compound  system  method  remark  result
an O vacancy with 2 N in place of 2 O beside it near the interface of Al2O3 on cation-terminated In0.5Ga0.5As(001)  0.1 Å into the In0.5Ga0.5As from interface 1, the upper cation-terminated (001) face of In0.5Ga0.5As against Al2O3  TASK  one site in one model; the same calculation in HSE06 missed its lab check  trap energy ET − EV for the 0/-1 transition, with respect to the In0.5Ga0.5As valence band 0.37 eV
a Ga vacancy near the interface of pseudomorphic In0.5Ga0.5As on InP(001)  2.3 Å into the In0.5Ga0.5As from interface 1, at a site bonded to 4 As  HSE06 hybrid DFT  one site in one model; a metastable level; the defect moves or rebonds away from this site; this method missed its lab check  trap energy ET − EV for the +3/+2 transition, with respect to the In0.5Ga0.5As valence band 0.17 eV; CTL (+3/+2) depth below the In0.5Ga0.5As CBM 0.34 eV; trap energy ET − EV for the +3/+2 transition, with respect to the InP valence band 0.64 eV; CTL (+3/+2) depth below the InP CBM 0.69 eV